Simulation summary

- amorphous InGaZnO4 (cooled at 3 K/ps), O atom (bonded to 2 Ga and 1 Zn; 2.65 Å from the defect) at interstitial H (charge +1; as a hydroxyl; nearest metals Ga at 2.4 Å, In at 2.6 Å, Zn at 2.7 Å, Zn at 2.7 Å and Ga at 2.9 Å): r2SCAN meta-GGA (remark: not checked against measurements; a learned potential made the glass; without the cell's charged background, about 0.2 eV higher per unit of positive charge; with the core hole its sign may differ) initial-state ΔBE(O 1s) vs. the O mean in the defect-free film 0.04 eV, initial-state chemical shift of the O 1s XPS binding energy from the same atom's defect-free value -0.09 eV